Calculated properties

Calculations on francium iron vanadium fluoride (FrFeVF6) in #74 with r2SCAN+U yield a magnetic moment of 0.00 Bohr magnetons per atom.
With r²SCAN, we obtain for lead cerium palladium sulfide (PbCePdS3) in #11 a magnetic moment of 0.00 Bohr magnetons per atom.
With r2SCAN+rVV10, we obtain for potassium protactinium uranium sulfide (K3PaU2S6) in #12 a magnetic moment of 0.00 Bohr magnetons per atom.
Calculations on intermetallic Sr8Ag2Zn in #12 with r²SCAN yield a magnetic moment of 0.00 Bohr magnetons per atom.
With r²SCAN, we obtain for Ti2Mn2Sn in Cmmm a magnetic moment of 0.82 Bohr magnetons per atom.
Calculations on intermetallic MoPt9In2 in #123 with r²SCAN yield a magnetic moment of 0.00 Bohr magnetons per atom.
Calculations on intermetallic TiCoNi2 in #123 with r²SCAN yield a magnetic moment of 0.21 Bohr magnetons per atom.
With r2SCAN+rVV10, we obtain for sodium plutonium bromide (NaPuBr4) in #12 a magnetic moment of 0.00 Bohr magnetons per atom.